First-principles data

bare Ru(0001) versus amorphous SiO2 with 4.1 Si-CH3 per nm², initial uptake of (1-ethyl-1,4-cyclohexadiene)(ethylbenzene)ruthenium with no inhibitor, precursor at 10 Pa by transition-state theory on rev-vdW-DF2//r²SCAN+rVV10 (no better than guessing on published processes) (remark: this method missed its lab check on sticking probabilities; first steps on ideal surfaces, not a film's selectivity; one patch of a glass that a learned potential made; the slab may have a lower form; this approach missed its lab check on selectivity; uptake on Ru(0001) may be too high; uptake on methylated SiO2 is rough) -> log10 of the uptake rate on Ru(0001) over that on methylated SiO2 (150 °C) 36.6, log10 of the uptake rate on Ru(0001) over that on methylated SiO2 (250 °C) 31.1, log10 of the uptake rate on Ru(0001) over that on methylated SiO2 (350 °C) 27.4